RbOH [Cmcm] (+2% biaxial strain in the (001) plane) was studied in r2SCAN, where its orientationally averaged effective hole mass (harmonic average) equals 2.065 mₑ, its strain energy Es equals 1.108 meV per atom and its direction-averaged in-plane stress σip (positive for tension) equals 0.685 GPa.

Within optB88-vdW, TiSiC2 [R3m] (+2% biaxial strain in the (0001) plane) is found to have an orientationally averaged effective hole mass (harmonic average) of 1.387 mₑ, a strain energy Es of 10.92 meV per atom and a direction-averaged in-plane stress σip (positive for tension) of 7.012 GPa.

Within PBE, Cs5RbBr6 [P2/m] (-1.6% uniaxial strain along [100]) (remark: doubtful) is found to have an orientationally averaged effective hole mass (harmonic average) of 1.398 mₑ.

trigonal AlGaInP₃ [P3m1] was studied in PBEsol, where its orientationally averaged effective hole mass (harmonic average) equals 0.235 mₑ, its Voigt–Reuss–Hill shear modulus equals 42.06 GPa, its Young's modulus E in the Hill approximation equals 107.0 GPa, its stiffness matrix element C11 equals 140.1 GPa and its stiffness matrix element C12 equals 48.89 GPa.

Within AM05, vacancy-ordered double perovskite SnRb₂Cl₆ (+1.5% uniaxial strain along [110]) (remark: doubtful) is found to have an orientationally averaged effective hole mass (harmonic average) of 1.675 mₑ.

Within revPBE+D3, trigonal Ga₆PAs₅ [P3m1] (on the lattice of Al6PAs5) is found to have an orientationally averaged effective hole mass (harmonic average) of 0.108 mₑ.

tetragonal NbPb₂LuO₆ [P4/mmm] was studied in revPBE (remark: doubtful), where its orientationally averaged effective hole mass (harmonic average) equals 0.806 mₑ.

Within PBE, tetragonal Zn₃SiO₅ [P4/nmm] (remark: doubtful) is found to have an orientationally averaged effective hole mass (harmonic average) of 1.470 mₑ.